{"formula": "yttrium iron aluminum carbide YFe2AlC", "sg": "Cmcm, orthorhombic", "xc": "DFT (r2SCAN)", "largest spin moment within a sphere [μB]": 1.96, "best other order less best altermagnet [meV per magnetic atom]": -159}
{"formula": "potassium lead cobalt bromide KPbCo2Br8", "sg": "R-3, rhombohedral", "xc": "r2SCAN+U+rVV10", "largest spin moment within a sphere [μB]": 2.58}
{"formula": "LaTi(PO4)2", "sg": "C2, monoclinic", "xc": "r2SCAN+U", "largest spin moment within a sphere [μB]": 0.69}
{"formula": "Cs3Ce2AcSe6", "sg": "C2/m", "xc": "r2SCAN+rVV10", "largest spin moment within a sphere [μB]": 1.02}